Simulation summary

| compound | system | theory | remark | quadrupole coupling C_Q of ¹¹⁵In [MHz] |
|---|---|---|---|---|
| amorphous InGaZnO4 of low density (5.53 g/cm³) | In atom (bonded to 5 O at 2.09 to 2.20 Å), defect-free, quenched sample 7 | LAK on r2SCAN geometries | such values missed their lab check, which had only other elements; a learned potential made the glass | 289 |